First-principles data

HSE06 hybrid DFT gives an interstitial Si atom (Si_{i}) in tetragonal perovskite TiBaO3 (remark: the perfect host is probably unstable at 0 K) a r_min(Si–O), charge state q = +4 of 1.67 angstrom. DD-RSH-CAM gives a substitutional Si impurity at the Ta site (SiTa) in LiNbO3-type TaLiO3 a r_min(Si–O), charge state q = +3 of 1.59 angstrom, a Δr(Si) from the lattice site, q = +3 of 0.96 angstrom, a r_min(Si–O), charge state q = +2 of 1.61 angstrom, a Δr(Si) from the lattice site, q = +2 of 0.82 angstrom, a r_min(Si–O), charge state q = -1 of 1.75 angstrom and a Δr(Si) from the lattice site, q = -1 of 0.02 angstrom. DD-RSH-CAM predicts that an interstitial Si atom (Si_{i}) in HfO2 in P42/nmc, #137 (remark: this charge state isn't settled) has a r_min(Si–O), charge state q = +4 of 1.71 angstrom and a r_min(Si–O), charge state q = -2 of 1.78 angstrom. r2SCAN meta-GGA predicts that Si on Hf's site in HfZrO4 in P-1 (an ordered alloy) has a r_min(Si–O), charge state q = 0 of 1.65 angstrom, a Δr(Si) from the lattice site, q = 0 of 0.53 angstrom, a r_min(Si–O), charge state q = -1 of 1.68 angstrom, a Δr(Si) from the lattice site, q = -1 of 0.58 angstrom, a r_min(Si–O), charge state q = -2 of 1.77 angstrom and a Δr(Si) from the lattice site, q = -2 of 0.49 angstrom.